r²SCAN+rVV10 run on a 2-atom In cluster on Ta(110), lowest flat-lying form finished: shortest In-In distance within the cluster = 2.99 Å, shortest distance to a surface Ta atom = 2.88 Å, net Bader charge on the cluster = -0.29 e, net Hirshfeld spin moment on the cluster = 0.0 μB, adhesion energy against the free cluster frozen in this shape (positive if bound) = 5.10 eV
r²SCAN+rVV10 run on a 6-atom In cluster on bare MgO(100), lowest flat-lying form finished: shortest In-In distance within the cluster = 2.92 Å, shortest distance to a surface O atom = 2.48 Å, net Bader charge on the cluster = -0.25 e, net Hirshfeld spin moment on the cluster = 0.0 μB, adhesion energy against the free cluster frozen in this shape (positive if bound) = 3.44 eV
r²SCAN+rVV10 run on a 6-atom In cluster on Mo(110), lowest heaped or upright form finished: shortest In-In distance within the cluster = 2.90 Å, shortest distance to a surface Mo atom = 2.69 Å, net Bader charge on the cluster = -0.10 e, net Hirshfeld spin moment on the cluster = 0.0 μB, adhesion energy against the free cluster frozen in this shape (positive if bound) = 12.19 eV
r²SCAN+rVV10 run on In_6 adsorbed on F-covered α-cristobalite SiO₂(101) (4.9 F/nm²), minimum-energy surface-parallel geometry (remark: the flat form isn't level) finished: shortest In-In distance within the cluster = 2.83 Å, shortest distance to a surface F atom = 3.16 Å, net Bader charge on the cluster = 0.21 e, net Hirshfeld spin moment on the cluster = 0.0 μB, adhesion energy against the free cluster frozen in this shape (positive if bound) = 0.63 eV
r²SCAN+rVV10 run on AlN(10-10)-supported In_3 cluster (bare support), most stable three-dimensional or standing geometry finished: shortest In-In distance within the cluster = 2.91 Å, shortest distance to a surface N atom = 2.28 Å, net Bader charge on the cluster = 0.16 e, net Hirshfeld spin moment on the cluster = 0.6 μB, adhesion energy against the free cluster frozen in this shape (positive if bound) = 3.26 eV